First-principles data

substitutional Rh on the Si site 2.3 Å below the Mo/Si-terminated (110) surface of tetragonal MoSi2 was studied in r2SCAN+rVV10 on rescaled rev-vdW-DF2 geometries (remark: the same calculation in rev-vdW-DF2 missed its lab check on pure metals), where its substitutional formation energy E_form (Rh supplied by solid rhodium, Si removed to solid silicon) equals 2.29 eV and its ΔE_seg (this site minus the equivalent site at 4.5 Å depth) equals -0.49 eV. Within rev-vdW-DF2, Rh in place of one Si atom in the top plane of the Si/Ti-terminated C54-TiSi2(131) surface (axes a < b < c) (remark: this method missed its lab check on pure metals) is found to have a substitutional formation energy E_form (Rh supplied by solid rhodium, Si removed to solid silicon) of 0.46 eV and a ΔE_seg (this site minus the equivalent site at 4.6 Å depth) of -0.52 eV. a single H impurity on a subsurface Ni site 4.0 Å deep in ferromagnetic Ni(111) (vacancy formation included, H at the side of the vacancy) was studied in r2SCAN+rVV10 on rescaled rev-vdW-DF2 geometries (remark: the same calculation in rev-vdW-DF2 missed its lab check on pure metals), where its H-for-Ni substitution energy vs. ½ H2(g) and ferromagnetic bulk Ni equals 1.48 eV. substitutional Pd at the Pt site 1.0 Å below the Si-terminated PtSi(011) surface (indices refer to a cell with b < a < c) was studied in rev-vdW-DF2 (remark: this method missed its lab check on pure metals), where its substitutional formation energy E_form (Pd supplied by solid palladium, Pt removed to solid platinum) equals 0.23 eV and its ΔE_seg (this site minus the equivalent site at 4.0 Å depth) equals 0.08 eV. Within PBEsol on r2SCAN geometries, substitutional Ge on the Ti site in amorphous Ti42Si8N50 (averaged over sites) (remark: not checked against measurements; a learned potential made the glass) is found to have a substitution energy relative to bulk Ge and bulk Ti of 3.74 eV.